DFT results

formula, symmetry, method, result
Pt3Rh2CuAl6 intermetallic, No. 65, PET-OMat-S (machine-learned potential), lowest optical phonon at the zone centre (negative if imaginary) 70.22 cm⁻¹
K9NTe3, No. 221, HSE06, calculated smallest direct gap 0.861 eV